Computed values

With r2SCAN, we obtain for an O atom (bonded to 1 In, 1 Ga and 1 Zn; 2.78 Å from the defect) at interstitial H (charge -1; as a hydroxyl; nearest metals Ga at 2.2 Å, Ga at 2.5 Å, Ga at 2.7 Å, Zn at 2.8 Å and In at 3.0 Å) in InGaZnO4 (amorphous) (remark: not checked against measurements; a learned potential made the glass; metals trap two of the electrons, and in HSE06 such forms are almost never as stable as charge +1; includes a lasting rearrangement of the glass; without the cell's charged background, about 0.2 eV higher per unit of positive charge; with the core hole its sign may differ) an O 1s binding energy shift without final-state effects, relative to the O average in the defect-free film of -0.92 eV and an O 1s binding energy shift without final-state effects, relative to the same atom in the absence of the defect of -0.53 eV. With r2SCAN, we obtain for an O atom (bonded to 3 In and 1 Zn; 2.99 Å from the defect) at an O vacancy holding two H (charge +2; as one H on metal and a hydroxyl; the missing O was bonded to 4 In and 1 Zn; nearest metals Zn at 2.0 Å, In at 2.3 Å, In at 2.6 Å, In at 2.7 Å and In at 2.8 Å) in amorphous In-Zn oxide (In:Zn = 5:1) (remark: not checked against measurements; a learned potential made the glass; without the cell's charged background, about 0.2 eV higher per unit of positive charge; with the core hole its sign may differ) an O 1s binding energy shift without final-state effects, relative to the O average in the defect-free film of 0.29 eV and an O 1s binding energy shift without final-state effects, relative to the same atom in the absence of the defect of -0.04 eV. Calculations on an O atom (bonded to 1 In and 2 Ga; to 2 In and 2 Ga without the defect; 2.31 Å from the defect) at an O vacancy holding one H (charge +1; as H on metal; the missing O was bonded to 1 In and 2 Ga; nearest metals Ga at 1.8 Å, In at 2.0 Å, Ga at 2.7 Å, Ga at 3.0 Å and In at 3.2 Å) in amorphous indium-gallium oxide (1:1 In:Ga) with r2SCAN (remark: not checked against measurements; a learned potential made the glass; without the cell's charged background, about 0.2 eV higher per unit of positive charge; with the core hole its sign may differ) yield an O 1s binding energy shift without final-state effects, relative to the O average in the defect-free film of 0.18 eV and an O 1s binding energy shift without final-state effects, relative to the same atom in the absence of the defect of 0.04 eV. With r2SCAN, we obtain for an O atom (bonded to 3 In and 1 Zn; 2.78 Å from the defect) at an O vacancy (charge +2; the missing O was bonded to 2 In, 1 Ga and 1 Zn; nearest metals In at 2.1 Å, Zn at 2.4 Å, Ga at 2.4 Å, In at 2.7 Å and In at 3.5 Å) in amorphous In-Ga-Zn oxide (In:Ga:Zn = 2:1:1) (remark: not checked against measurements; a learned potential made the glass; the structure isn't a minimum in HSE06; without the cell's charged background, about 0.2 eV higher per unit of positive charge; with the core hole its sign may differ) an O 1s binding energy shift without final-state effects, relative to the O average in the defect-free film of 0.67 eV and an O 1s binding energy shift without final-state effects, relative to the same atom in the absence of the defect of 0.16 eV. Calculations on an O atom (bonded to 4 In; 3.97 Å from the defect) at interstitial H (charge -1; as H on metal; nearest metals In at 1.9 Å, In at 2.0 Å, Ga at 2.8 Å, In at 3.0 Å and In at 3.1 Å) in amorphous In-Ga-Zn oxide (In:Ga:Zn = 4:1:1) with r2SCAN (remark: not checked against measurements; a learned potential made the glass; usually not the lowest form at this charge; without the cell's charged background, about 0.2 eV higher per unit of positive charge; with the core hole its sign may differ) yield an O 1s binding energy shift without final-state effects, relative to the O average in the defect-free film of -0.27 eV and an O 1s binding energy shift without final-state effects, relative to the same atom in the absence of the defect of -0.11 eV. Calculations on an O atom (neighbours Ga at 1.88 Å (which has 5 O), Ga at 1.92 Å (5 O), Ga at 1.96 Å (5 O)) in Ga2O3 (amorphous) (defect-free, quenched sample 4) with r2SCAN (remark: not checked against measurements; a learned potential made the glass) yield an O 1s binding energy shift without final-state effects, relative to the O average in the defect-free film of -0.42 eV. With r2SCAN, we obtain for an O vacancy holding one H (charge +1) in amorphous indium-zinc oxide (1:3 In:Zn) (remark: not checked against measurements; a learned potential made the glass; without the cell's charged background, about 0.2 eV higher per unit of positive charge; with the core hole its sign may differ; some sites aren't minima in HSE06; some sites include a lasting rearrangement of the glass) a ΔBE(O 1s) (initial state, with defect minus without for the same atoms, mean over O at r ≤ 4 Å from the defect, 12-site average) of 0.09 eV, an initial-state O 1s binding energy shift (averaged over O atoms within 4 Å of the defect, relative to the same atoms in the defect-free structure, minimum of 12 sites) of 0.03 eV and an initial-state O 1s core-level shift (CLS) in binding energy, averaged over O within a 4 Å radius of the defect versus the same atoms in the pristine host, highest among 12 defect sites of 0.15 eV. With r2SCAN, we obtain for an O atom (bonded to 3 In and 1 Zn; 3.50 Å from the defect) at interstitial H (charge -1; as H on metal; nearest metals Zn at 1.7 Å, In at 2.0 Å, Ga at 2.9 Å, Zn at 2.9 Å and Zn at 3.2 Å) in amorphous In-Ga-Zn oxide (In:Ga:Zn = 3:1:2) (remark: not checked against measurements; a learned potential made the glass; usually not the lowest form at this charge; without the cell's charged background, about 0.2 eV higher per unit of positive charge; with the core hole its sign may differ) an O 1s binding energy shift without final-state effects, relative to the O average in the defect-free film of -0.03 eV and an O 1s binding energy shift without final-state effects, relative to the same atom in the absence of the defect of 0.05 eV. Calculations on an O atom (bonded to 1 Ga and 2 Zn; 2.78 Å from the defect) at interstitial H (charge +1; as a hydroxyl; nearest metals Zn at 2.4 Å, In at 2.6 Å, In at 2.7 Å, Zn at 2.8 Å and Ga at 2.9 Å) in a-In–Ga–Zn–O with cation ratio In:Ga:Zn = 2:2:1 with r2SCAN (remark: not checked against measurements; a learned potential made the glass; without the cell's charged background, about 0.2 eV higher per unit of positive charge; with the core hole its sign may differ) yield an O 1s binding energy shift without final-state effects, relative to the O average in the defect-free film of -0.17 eV and an O 1s binding energy shift without final-state effects, relative to the same atom in the absence of the defect of 0.04 eV. With r2SCAN, we obtain for an O atom (bonded to 1 Ga and 3 Zn; 3.21 Å from the defect) at an O vacancy holding two H (charge +2; as one H on metal and a hydroxyl; the missing O was bonded to 3 In and 1 Zn; nearest metals Zn at 1.9 Å, In at 2.0 Å, In at 2.3 Å, In at 2.9 Å and Zn at 3.7 Å) in a-In–Ga–Zn–O with cation ratio In:Ga:Zn = 1:1:2 (remark: not checked against measurements; a learned potential made the glass; without the cell's charged background, about 0.2 eV higher per unit of positive charge; with the core hole its sign may differ) an O 1s binding energy shift without final-state effects, relative to the O average in the defect-free film of 0.25 eV and an O 1s binding energy shift without final-state effects, relative to the same atom in the absence of the defect of 0.07 eV. Calculations on an O atom (bonded to 2 Ga and 1 Zn; 3.04 Å from the defect) at an O vacancy holding one H (charge -1; as H on metal; the missing O was bonded to 3 Ga; nearest metals In at 1.6 Å, Zn at 1.7 Å, In at 2.6 Å, Ga at 2.7 Å and Zn at 3.9 Å) in a-In–Ga–Zn–O with cation ratio In:Ga:Zn = 1:2:1 with r2SCAN (remark: not checked against measurements; a learned potential made the glass; metals trap two of the electrons, and in HSE06 such forms are almost never as stable as charge +1; without the cell's charged background, about 0.2 eV higher per unit of positive charge; with the core hole its sign may differ) yield an O 1s binding energy shift without final-state effects, relative to the O average in the defect-free film of 0.19 eV and an O 1s binding energy shift without final-state effects, relative to the same atom in the absence of the defect of 0.35 eV. Calculations on an O atom (bonded to 3 Ga; 3.80 Å from the defect) at interstitial H (charge -1; as a hydroxyl; nearest metals Ga at 2.4 Å, In at 2.4 Å, Ga at 2.6 Å, Ga at 2.7 Å and Ga at 3.3 Å) in a-In–Ga–Zn–O with cation ratio In:Ga:Zn = 1:4:1 with r2SCAN (remark: not checked against measurements; a learned potential made the glass; metals trap two of the electrons, and in HSE06 such forms are almost never as stable as charge +1; includes a lasting rearrangement of the glass; without the cell's charged background, about 0.2 eV higher per unit of positive charge; with the core hole its sign may differ) yield an O 1s binding energy shift without final-state effects, relative to the O average in the defect-free film of -0.04 eV and an O 1s binding energy shift without final-state effects, relative to the same atom in the absence of the defect of 0.26 eV. Calculations on an O atom (bonded to 1 Ga and 3 Zn; 2.73 Å from the defect) at interstitial H (charge -1; as H on metal; nearest metals Zn at 1.7 Å, In at 1.8 Å, Zn at 2.6 Å, Ga at 3.2 Å and Zn at 3.2 Å) in a-In–Ga–Zn–O with cation ratio In:Ga:Zn = 1:1:4 with r2SCAN (remark: not checked against measurements; a learned potential made the glass; usually not the lowest form at this charge; without the cell's charged background, about 0.2 eV higher per unit of positive charge; with the core hole its sign may differ) yield an O 1s binding energy shift without final-state effects, relative to the O average in the defect-free film of 0.30 eV and an O 1s binding energy shift without final-state effects, relative to the same atom in the absence of the defect of 0.11 eV.